* ZrTi2Fe3 in P4/mmm: r2SCAN meta-GGA average Zr Bader charge 1.19 e, average Ti Bader charge 1.18 e, average Fe Bader charge -1.18 e
* C13H9N3O4Se in P-1: r2SCAN+rVV10 average C Bader charge 0.22 e, average H Bader charge 0.16 e, average O Bader charge -0.86 e, average N Bader charge -0.67 e, average Se Bader charge 1.12 e
* Rb2ThI4Cl2 in C2/m: r2SCAN+rVV10 average Rb Bader charge 0.86 e, average Th Bader charge 2.38 e, average I Bader charge -0.67 e, average Cl Bader charge -0.72 e
* YPd2Sn in P21/m: r2SCAN meta-GGA average Y Bader charge 1.74 e, average Pd Bader charge -0.90 e, average Sn Bader charge 0.06 e
* silver difluoride in I4/mcm: r2SCAN meta-GGA average Ag Bader charge 1.23 e, average F Bader charge -0.62 e
* Sr3Pd8Zn in R3m: r2SCAN meta-GGA average Sr Bader charge 1.35 e, average Pd Bader charge -0.53 e, average Zn Bader charge 0.21 e
* C26H38N4NiO4 in P-1: r2SCAN+rVV10 average N Bader charge -1.16 e, average H Bader charge 0.03 e, average Ni Bader charge 1.26 e, average C Bader charge 0.27 e, average O Bader charge -1.19 e
* Ta2WTe6 in C2/m: r2SCAN+rVV10 average Ta Bader charge 1.32 e, average W Bader charge 0.51 e, average Te Bader charge -0.52 e
* K2TiSnCl8 in P2/m: r2SCAN+rVV10 average K Bader charge 0.86 e, average Ti Bader charge 2.09 e, average Sn Bader charge 1.43 e, average Cl Bader charge -0.65 e
* Zr3SnB in Cmcm: r2SCAN meta-GGA average Zr Bader charge 1.30 e, average Sn Bader charge -1.66 e, average B Bader charge -2.23 e
* KAgPtF6 in P-31c: r2SCAN meta-GGA average K Bader charge 0.91 e, average Ag Bader charge 0.86 e, average Pt Bader charge 1.99 e, average F Bader charge -0.63 e
* RbCeMnS3 in Cmcm: r2SCAN+rVV10 average Rb Bader charge 0.83 e, average Ce Bader charge 1.86 e, average Mn Bader charge 1.12 e, average S Bader charge -1.27 e
* Sr2AlSbS5 in Cmc21: r2SCAN meta-GGA average Sr Bader charge 1.56 e, average Al Bader charge 2.33 e, average Sb Bader charge 1.28 e, average S Bader charge -1.34 e
* ErIrGe2 in Immm: r2SCAN meta-GGA average Er Bader charge 1.68 e, average Ir Bader charge -1.41 e, average Ge Bader charge -0.14 e
* Y5Sc3 in Cmmm: r2SCAN meta-GGA average Y Bader charge 0.34 e, average Sc Bader charge -0.57 e
* LiGdTe2 in R-3m: r2SCAN+rVV10 average Li Bader charge 0.91 e, average Gd Bader charge 1.75 e, average Te Bader charge -1.33 e